HSEsol gives Ta substituting for Co in CoPt3 (Pm-3m) (1 in 8) a density of states within about 0.4 eV of the Fermi level of 0.517 states/eV per atom, a spin polarisation near the Fermi level of 1.22 % and a largest spin moment on one atom of 2.510 μB.
PBEsol gives Mn2Ni3Cu3 (R32) a calculated band gap of 0.00 eV.
HSE06 gives a (11-20) slab of Cs3K2AuAs2 (R-3m, rhombohedral) (11.9 Å thin film) a calculated smallest direct gap of 0.734 eV.
HSE06 predicts that a neutral P-on-N antisite in In4NP3 (Pmm2) (32-atom cell) has a calculated widest gap near the Fermi level of 0.586 eV and a calculated gap between filled and empty levels of 0.586 eV.